Simulation summary

- methylated a-SiO2 (SiOCH model) with 2.8 Si-CH3 and 1.4 OH per nm², reaction O-H* + hexyne → O-(hexyne·H)* (hexyne = 3-hexyne), cell footprint 1.45 nm²: rev-vdW-DF2//r2SCAN+rVV10 (remark: not checked against measurements; one patch of a glass that a learned potential made; the slab may have a lower form) ΔE_rxn (separated reactants → adsorbed products) -1.56 eV